Simulation summary

SevenNet-0 (machine-learned potential) run on orthorhombic Cu₃In₂Sb [#38] finished: atomic volume = 19.2 A^3/atom
r2SCAN run on orthorhombic PbAg₂GeO₄ [#23] finished: enthalpy of formation = -1.04 eV atom⁻¹
PBEsol run on orthorhombic Cs₂Mg₂Zn₆As₃P₃ [#42], Fmm2 configuration, 47% heteroatomic pairs finished: atomic volume = 22.4 A^3/atom
r2SCAN run on WPbO4 [P213] finished: enthalpy of formation = -2.05 eV atom⁻¹; vs experiment: WPbO4 (stolzite, I41/a): formation enthalpy -268.1 kcal/mol, or -1.938 eV/atom
PBEsol run on monoclinic LiLu₂OsO₆ [#14] finished: D_calc = 9.750 g/cc, ⟨dNN⟩ = 2.021 Å, cell parameter a = 5.180 Å, lattice constant b = 5.594 Å, lattice parameter c = 9.049 Å, angle between the a and c axes of the conventional cell = 123.3 degrees
PET-OMat-S (machine-learned potential) run on tetragonal TaRuCo₂ [#139] finished: lowest zone-centre optic mode frequency (negative when imaginary) = 145.6 cm^-1
r2SCAN run on Pt3Cu4 [R3m], +2% biaxial strain in the (0001) plane finished: DOS within ~0.2 eV of EF = 0.500 states/eV per atom, ΔE vs. the undeformed cell = 11.50 meV atom⁻¹, average in-plane stress (tensile positive) = 6.496 GPa
PET-OMat-S (machine-learned potential) run on MoCr8 [I4/mmm] finished: arithmetic mean of the Voigt and Reuss shear moduli = 112.8 GPa, VRH-averaged elastic modulus E = 286.3 GPa, elastic constant C11 = 406.9 GPa, elastic constant C12 = 105.9 GPa, elastic constant C13 = 108.0 GPa, elastic constant C33 = 406.5 GPa
r2SCAN run on LaSO [Cmce], -2.4% biaxial strain in the (010) plane finished: ΔE vs. the undeformed cell = 12.58 meV atom⁻¹, average in-plane stress (tensile positive) = -4.347 GPa
rVV10 run on monoclinic FeWS₂Se₂ [#12] finished: lowest zone-centre optic mode frequency (negative when imaginary) = -145.6 cm^-1
PET-OMAD-S (machine-learned potential) run on cubic CsRbHgTe [#215] finished: enthalpy of formation = -0.73 eV atom⁻¹
PBEsol run on Ni3In [Pm-3m] finished: DOS within ~0.2 eV of EF = 1.035 states/eV per atom, mean magnitude of the group velocity on the Fermi surface = 2.305 10⁵ m/s, spin polarisation in the vicinity of the Fermi level = -46.23 %, largest atomic spin magnetic moment = 0.247 Bohr magnetons